{"formula": "GaGeSe3", "sg": "P-31m", "case": "at 300 K", "xc": "r2SCAN+rVV10", "median free path ℓ of the phonons that carry heat [nm]": 31, "median group velocity of heat-carrying phonons [km/s]": 2.4, "median lifetime of the phonons responsible for heat conduction [ps]": 9.6}
{"formula": "BaZnGe", "sg": "P63/mmc", "xc": "r²SCAN", "F_vib(50 K) [meV/atom]": 20, "F_vib(100 K) [meV/atom]": 13, "F_vib(200 K) [meV/atom]": -14, "F_vib(298 K) [meV/atom]": -53, "F_vib(600 K) [meV/atom]": -217, "F_vib(1000 K) [meV/atom]": -494}